Simulation summary

crystal, space group, system, theory, remark, result
C, "Fd-3m, cubic", "under a constant hydrostatic pressure of 8 GPa, in shear on (111) along [11-2], other stresses relaxed, stress and strain counted from the hydrostatic state", r²SCAN, not checked against measurements, ideal shear strength (ISS) taken as the first peak in true stress 101.2 GPa; engineering shear strain at peak shear stress 33.2 %
individual Rh atom on a free-standing 1H-TaS2 membrane with a single-atom Ta vacancy, -, at the transition state for passing through, rev-vdW-DF2, -, vertical distance from the sheet midplane 1.93 Å; QTAIM charge of Rh 0.36 e; site-projected moment of Rh (Hirshfeld scheme) 0.00 μ_B; net spin moment 0 μ_B; shortest rhodium–sulfur distance 2.21 Å; sheet deformation energy 0.80 eV
amorphous InGaZnO4, -, "O atom (bonded to 1 In and 2 Ga; 2.80 Å from the defect) at an O vacancy (charge 0; the missing O was bonded to 1 In, 1 Ga and 1 Zn; nearest metals Ga at 1.8 Å, In at 2.1 Å, Zn at 2.4 Å, Ga at 2.8 Å and Ga at 3.2 Å)", r²SCAN, not checked against measurements; a learned potential made the glass; it may ionize in a larger cell; with the core hole its sign may differ, "O 1s binding energy shift in the initial-state approximation, relative to the O mean in the pristine film 0.03 eV; initial-state ΔBE(O 1s) vs. the same atom without the defect 0.17 eV"
Si vacancy near the SiO2/Si(110) interface, -, "8.6 Å into the Si from interface 1, at a site bonded to 4 Si", HSE, one site in one model; this method missed its lab check, "isotropic Si-29 hyperfine coupling constant of the atom with the largest spin density, charge state -1 -398.4 MHz"
gas-phase dissociative ionization e⁻ + NEt3 → NEt2⁺ (rearranged) + C2H5 + 2 e⁻, -, parent molecule: triethylamine, B2GP-PLYP-D3(BJ)//ωB97X-D3(BJ), this method's mean absolute error is over its lab check's limit, 0 K thermochemical threshold energy 8.12 eV
atomic Cl adsorbed on a free monolayer of MoSe2, -, coverage 0.66 per nm², RPBE-D3//r2SCAN+rVV10, not checked against measurements, binding energy to the surface (negative if bound) -1.06 eV; binding energy relative to ½ Cl2 (negative = more stable than ½ Cl2) 0.24 eV
β-Si3N4, -, "(C_N–Al_Si) defect complex, charge +1, spin 1/2, on the N site with 3 Si at a mean 1.73 Å, about C1 symmetry, nucleus: Si with 3 N at 1.71 to 1.73 Å and 1 C at 1.93 Å, 1.93 Å from the atom with the most spin, the higher in isotropic coupling's size of 2 such", HSE, the isotropic part lacks core polarization, isotropic hyperfine constant a(²⁹Si) 21.1 MHz; axial component b of the ²⁹Si hyperfine tensor (A∥ = a + 2b) -1.86 MHz
fcc Cu Σ3 (771)/(113) [1-10] asymmetric tilt grain boundary, -, -, r²SCAN, not checked against measurements, separation work 3.26 J/m2